{"formula": "monoclinic ZrO2", "sg": "P21/c", "case": "F on O's site next to Nb on Zr's site, charge 0, spin 1, on the O site with 3 Zr at a mean 2.09 Å, about C1 symmetry, nucleus: Zr with 7 O at 2.06 to 2.27 Å, 3.38 Å from the atom with the most spin", "xc": "HSE06", "remark": "not checked against measurements", "quadrupole coupling eQVzz/h of ⁹¹Zr [MHz]": -22.5, "field-gradient asymmetry η": 0.36}
{"formula": "F/1H-MoS2 (one F atom, free-standing monolayer, one top-side V_S)", "case": "permeation TS", "xc": "r²SCAN+rVV10", "remark": "bonds of the sheet break open", "calculated gap between the filled and empty levels at Γ (in a periodic sheet of 80 atoms) [eV]": 0.36}
{"formula": "Rh_Mo defect 0.6 Å beneath the Si-terminated (110) surface of Mo3Si", "xc": "RPBE on rescaled rev-vdW-DF2 geometries", "remark": "the same calculation in rev-vdW-DF2 missed its lab check on pure metals", "substitution energy (Rh taken from solid Rh, Mo returned to solid Mo) [eV]": -0.29, "segregation energy (from the like site 4.1 Å deep, negative if this site is favored) [eV]": -0.84}
{"formula": "β-Si3N4(0001) (NH2: 6.0 nm⁻², NH: 6.0 nm⁻²)", "case": "band of the wag of CH2 bonded to C and Ru (the lower in wavenumber of 2 such; one mode per cell) at the reacting site after the step Ru(dmbd)(CO)3 → Ru(dmbd)(CO)2* + CO (dmbd = 2,3-dimethylbutadiene), A_cell = 1.5 nm²", "xc": "r²SCAN+rVV10", "remark": "not checked against measurements; the product may have lower forms", "infrared intensity (per cell, field normal to the surface) [km/mol]": 2.5}
{"formula": "α-quartz SiO2", "case": "B-Ge pair (B_Si–Ge_Si), N↑ − N↓ equivalent to 1 μB at q = -2 and 0 μB at q = -3, higher-lying local minimum at q = -2", "xc": "HSE06", "remark": "it has rearranged away from the named sites; one charge is never the lowest (negative U); the pair isn't bound at some charges; an unsure charge correction; such energies were too low in their lab check", "vertical emission energy if radiative (electron capture at charge -2) [eV]": 1.09, "vertical photoionization energy (electron release from charge -3) [eV]": 3.94, "vertical emission energy if radiative (hole capture at charge -3) [eV]": 3.88, "vertical photoionization energy (hole release from charge -2) [eV]": 6.73}
{"formula": "sinoite (Si2N2O)", "case": "Si-site Ni (Ni_Si), M_tot = 5 μ_B at q = +1, M_tot = 4 μ_B at q = 0", "xc": "HISS", "remark": "the spin is unsure", "mass-weighted displacement ΔQ between the charge states (+1/0) [amu^½ Å]": 1.60, "largest displacement of an atom between the charge states (+1/0) [Å]": 0.13}
{"formula": "zinc-blende ZnSe", "sg": "F-43m", "case": "N on Se's site next to a vacancy of Se, charge -1, atom: N with 4 Zn at 1.91 to 1.98 Å, part of the defect", "xc": "r²SCAN ΔSCF", "remark": "such values missed their lab check", "core-level N 1s binding-energy shift (relative to N on Se's site at charge -1) [eV]": 0.15, "initial-state part of the N 1s shift (relative to N on Se's site at charge -1) [eV]": 0.14, "final-state (screening) part of the N 1s shift (relative to N on Se's site at charge -1) [eV]": 0.01}
{"formula": "a Ga vacancy near the interface of Al2O3 on In0.5Ga0.5As(110)", "case": "1.0 Å into the In0.5Ga0.5As from interface 1, the upper (110) face of In0.5Ga0.5As against Al2O3, at a site bonded to 3 As + 1 O", "xc": "TASK", "remark": "one site in one model; a metastable level in HSE06; the defect moves or rebonds away from this site; includes a wider rearrangement of the stack; not converged with the cell's size; the same calculation in HSE06 missed its lab check", "transition level above valence band of In0.5Ga0.5As (+1/0) [eV]": 0.34}
{"formula": "gaseous Ir(CO)2", "case": "name: dicarbonyliridium", "xc": "binary-encounter-Bethe (BEB) theory on G0W0 levels//ωB97X-D3(BJ)", "remark": "not checked against measurements", "peak total electron-impact ionization cross section [Å²]": 13.3, "electron energy at the peak of the ionization cross section [eV]": 78}
{"formula": "reaction Ti(Cp)* → Ti* + (Cp)* on Si/Ti-terminated Ti5Si3(0001)", "xc": "optB88-vdW//rev-vdW-DF2", "remark": "the same calculation in rev-vdW-DF2 missed its lab check", "activation barrier from the adsorbed reactant [eV]": 1.35}
{"formula": "aqueous Si–Ge oxidation reaction between H2O2 and the Si(OH)3–Ge(GeH3)3 molecular cluster model of SiGe", "case": "3 more waters included explicitly, 1 mol dm⁻³ etchant, oxidation proceeds stepwise", "xc": "ωB97M-V/SMD//B3LYP-D4", "remark": "this method missed its lab check; the change with temperature is unreliable; ωB97M-V's barriers for Ge and SiGe are far above those from measured etch rates", "Gibbs energy barrier at 80 °C (largest rise from the reactants or any minimum reached first) [kJ/mol]": 100.2, "log10 of the Eyring rate per bond in s⁻¹ (80 °C, 1 mol/L of etchant)": -2.0}
{"formula": "cubic Pt", "sg": "Fm-3m, no. 225", "case": "free-standing (111) slab, 1.13 nm thick,, slab of 5 atomic layers, ordered N adlayer (7.5 atoms/nm²) on the top surface, 300 K, transport along [1-21]", "xc": "PBEsol + non-self-consistent spin-orbit coupling", "remark": "not checked against measurements", "ballistic conductance per width [G₀/nm]": 16.5, "ballistic conductance per cross-sectional area [×10¹⁵ S/m²]": 1.13, "ratio to the bulk's ballistic conductance per area": 0.635, "ratio to the bulk's conductivity (at the same constant relaxation time)": 0.475, "ratio to the clean film's ballistic conductance (along the same crystal direction)": 0.746}